First-principles data

Task: estimate the PBE0-D3(BJ)//ωB97X-D3(BJ) result for Ta(N(CH₃)₂)5 + SiH₄ → Ta(N(CH₃)₂)4(SiH₃) + HN(CH₃)₂ (silylation, gas phase) (remark: not checked against measurements).
Answer: ΔH‡(298 K) relative to separated reactants on the singlet surface 105.0 kJ mol⁻¹

Q: What does ωB97M(2)//PBE0-D3(BJ) give for the gas-phase reaction Ca(iPr-amd)2 + H2O → Ca(OH)(iPr-amd) + HiPr-amd (iPr-amd: N,N'-diisopropylacetamidinato) (remark: not checked against measurements; the saddle lies below the separated products; the reactants first form a complex; the barrier from the reactants' complex may be much higher)?
A: The single-step enthalpy of the transition state relative to separated reactants at 298 K is -67.1 kJ mol⁻¹.

Task: estimate the r2SCAN-D4//PBE0-D3(BJ) result for the gas-phase reaction ZnCp2 + H2O → ZnCp(OH) + CpH (remark: not checked against measurements; the saddle lies below the separated products; the barrier from the reactants' complex may be much higher).
Answer: single-step enthalpy of the transition state relative to separated reactants at 298 K -3.2 kJ mol⁻¹

Task: estimate the CCSD(T)//PBE0-D3(BJ) result for the gas-phase reaction BCl2(NEt2) → BCl2(NHEt) + C2H4 (remark: not checked against measurements).
Answer: one-step activation enthalpy at 298 K 347.7 kJ mol⁻¹

Task: estimate the PW6B95-D3(BJ)//ωB97X-D3(BJ) result for the gas-phase reaction Ru(chd)(CO)2 + Si(OH)(NH2)3 → RuH(OSi(NH2)3)(chd)(CO)2 (second reactant: a molecular model of a silanol on nitride; surface modeled: silicon nitride; chd: 1,3-cyclohexadiene) (remark: not checked against measurements; part of the path wasn't followed, so the barrier may be higher).
Answer: ΔH‡(298 K) relative to separated reactants on the singlet surface 89.1 kJ mol⁻¹

Q: What does r2SCAN-D4//ωB97X-D3(BJ) give for the exchange reaction TaBr₅(g) + SiCl₄(g) → TaBr₄Cl(g) + SiBrCl₃(g) (remark: not checked against measurements)?
A: The ΔH‡(298 K) relative to separated reactants on the singlet surface is 95.5 kJ mol⁻¹.

Q: What does optB88-vdW//PBE0-D3(BJ) give for the gas-phase reaction SiI3OCH(CH2N(CH3)2)(CH3) → CH3N(CH3)CH2CHCH2 + SiI3OH (remark: the same calculation in ωB97M-V missed its lab check on main-group barriers)?
A: The ΔH‡(298 K), single step is 185.3 kJ mol⁻¹.

Task: estimate the r2SCAN-D4//ωB97X-D3(BJ) result for the gas-phase reaction Hf(N(CH3)2)3Cp + SiH3NHSiH3 → Hf(N(SiH3)2)(N(CH3)2)3 + CpH (second reactant: a molecular model of an imide bridge; surface modeled: silicon nitride) (remark: not checked against measurements).
Answer: ΔH‡(298 K) relative to separated reactants on the singlet surface 81.2 kJ mol⁻¹

Q: What does r2SCAN-D4//PBE0-D3(BJ) give for the gas-phase reaction AsH2(OtBu) → AsH2(OH) + Me2C=CH2 (remark: not checked against measurements)?
A: The one-step activation enthalpy at 298 K is 202.1 kJ mol⁻¹.

Q: What does ωB97M(2)//PBE0-D3(BJ) give for the gas-phase reaction WO2F2 + SiH4 → WO2HF + SiH3F (remark: not checked against measurements)?
A: The single-step enthalpy of the transition state relative to separated reactants at 298 K is 59.5 kJ mol⁻¹.

Task: estimate the ωB97M-V//PBE0-D3(BJ) result for the gas-phase reaction Ti(C5Me5)(OMe)3 + HF → TiF(OMe)3 + C5Me5H (remark: not checked against measurements; the barrier from the reactants' complex may be much higher).
Answer: single-step enthalpy of the transition state relative to separated reactants at 298 K 78.4 kJ mol⁻¹, single-step Gibbs energy of the transition state relative to separated reactants at 298 K and 1 bar 121 kJ mol⁻¹, single-step Gibbs energy of the transition state relative to separated reactants at 500 K and 1 bar 151 kJ mol⁻¹ and single-step Gibbs energy of the transition state relative to separated reactants at 700 K and 1 bar 182 kJ mol⁻¹

Q: What does rev-vdW-DF2//PBE0-D3(BJ) give for the gas-phase reaction Al(C2H5)2(acac) → Al(CH3C(O)CHC(CH2)O)(C2H5) + C2H6 (acac: acetylacetonate) (remark: the same calculation in ωB97M-V missed its lab check on main-group barriers)?
A: The ΔH‡(298 K), single step is 198.5 kJ mol⁻¹.

Task: estimate the r2SCAN-D4//PBE0-D3(BJ) result for the gas-phase reaction B(OMe)3 + H2O → B(OH)(OMe)2 + MeOH (remark: not checked against measurements; the barrier from the reactants' complex may be much higher).
Answer: single-step enthalpy of the transition state relative to separated reactants at 298 K 81.9 kJ mol⁻¹

Task: estimate the r2SCAN-D4//ωB97X-D3(BJ) result for the exchange reaction TaI₅(g) + Si₂H₆(g) → TaHI₄(g) + SiH₃SiH₂I(g) (remark: not checked against measurements).
Answer: ΔH‡(298 K) relative to separated reactants on the singlet surface 64.9 kJ mol⁻¹

Task: estimate the ωB97M(2)//PBE0-D3(BJ) result for the gas-phase reaction Ti(NMe2)4 + HF → TiF(NMe2)3 + HNMe2 (remark: not checked against measurements; the reactants first form a complex; the barrier from the reactants' complex may be much higher).
Answer: single-step enthalpy of the transition state relative to separated reactants at 298 K -40.3 kJ mol⁻¹

Q: What does ωB97M-V//PBE0-D3(BJ) give for the gas-phase reaction GeH3(tBu) → GeH2 + isobutane (remark: this method missed its lab check)?
A: The one-step activation enthalpy at 298 K is 249.3 kJ mol⁻¹, the single-step Gibbs free energy barrier at 298 K and 1 bar is 245 kJ mol⁻¹, the single-step Gibbs free energy barrier at 500 K and 1 bar is 243 kJ mol⁻¹ and the single-step Gibbs free energy barrier at 700 K and 1 bar is 241 kJ mol⁻¹.